Simulation summary

cubic Cd1 Hg3 Se4 [P-43m], -0.5% biaxial strain in the (001) plane
functional: r2SCAN
lowest zone-center optical phonon frequency (negative if imaginary): 11.72 cm⁻¹

orthorhombic Cu1 Ni2 Sn1 [Amm2]
functional: PBE
N(E) within ~0.2 eV of E_F: 0.631 states/eV per atom

Cu2CdSiO4 [P4mm]
functional: rVV10
N(E) within ~0.2 eV of E_F: 0.503 states/eV per atom

trigonal Hg2 Se1 Te1 [P3m1]
functional: PBE
enthalpy of formation: -0.15 eV/atom

Fe15Co [Pm-3m]
functional: PBEsol
lattice parameter along the a axis: 5.604 Å
density: 8.461 g/cm^3
mean NN distance: 2.426 Å

InGa3O6 [R3], -0.8% biaxial strain in the (0001) plane
functional: GFN1-xTB (tight binding)
energy relative to the unstrained structure: 1.175 meV per atom
mean biaxial stress (tension positive): -2.161 GPa

hexagonal Fe5 Si3 [P6_3/mcm]
functional: r2SCAN
N(E) within ~0.4 eV of E_F: 0.638 states/eV per atom
spin polarization P close to the Fermi level: -55.67 %
maximum local spin moment: 2.159 μB
measured: ordered moment 1.55 μB (D8_8 (Mn5Si3 type), for Fe, 0 K, 6g site)

F1 Li1, +0.8% uniaxial strain along [001]
functional: LDA
static k value: 8.0
measured: unstrained F1 Li1 (NaCl structure, Fm-3m): static permittivity 9.27

monoclinic Al3 Mo1 Ti4 [Cm], -3% biaxial strain in the (100) plane
functional: r2SCAN
maximum first-shell Ti–neighbour separation r_max: 3.175 Å
ε_⊥ (normal to the (100) plane): 3.531 %

cubic Co1 Cu2 [Fm-3m]
functional: PBE
average volume per atom: 14.0 Å3/atom

orthorhombic Al4 Cu2 Ni1 Pt1 [Pmmm]
functional: PBE
N(E) within ~0.2 eV of E_F: 0.246 states/eV per atom

tetragonal La2 Pb1 S4 [I-42d], -0.8% biaxial strain in the (110) plane
functional: PET-OMAD-S (machine-learned potential)
average volume per atom: 23.4 Å3/atom

Al5GaP6 [P31m]
functional: PET-OMat-S (machine-learned potential)
enthalpy of formation: -0.59 eV/atom

trigonal Ga5 Ge1 Sn2 [P3m1]
functional: PBEsol
N(E) within ~0.2 eV of E_F: 0.435 states/eV per atom

orthorhombic Ca2 Cr1 Cu2 O5 [Cmmm]
functional: PBE+U
calculated band gap on the k-point mesh, which may exceed the true gap (0 if below 0.1 eV): 0.51 eV

rutile SnO2 [P4_2/mnm]
functional: PBE
relative energy vs. the Pa-3 polymorph: -100.7 meV per atom